Simulation summary

- InY3S6 in Cmc2_1, -2.25% uniaxial strain parallel to [100]: hybrid DFT (HSE06) calculated bandgap 2.9 eV
- BaGe3O4 in P-62c, (10-10) in-plane biaxial strain of +2.4%, no out-of-plane cell relaxation: PET-OMat-S (machine-learned potential) strain energy per atom 6.918 meV/atom, direction-averaged in-plane stress σip (positive for tension) 2.322 GPa
- Pt5O8 in F-43m: r2SCAN+rVV10 mean atomic volume 13 A^3/atom
- In7GaSb8 in P-4m2: DFT-PBEsol calculated bandgap 0.0 eV
- cadmium metasilicate (CdSiO3) in P2_1/c, +2% [010] uniaxial strain, lateral dimensions fixed: DFT-PBEsol (remark: without LO-TO splitting) highest Γ-point phonon frequency 1072 cm^-1
- CoAgCuAl in Pmmm, on the lattice of PtAgCuAl: SCAN magnetization M 0.5 μ_B/atom
- monoclinic magnesium tungsten oxide: mTASK effective mass of electrons 2.70 m_e
- ZrTiTa2N4 in Pmm2: SCAN heat of formation -1.5 eV atom⁻¹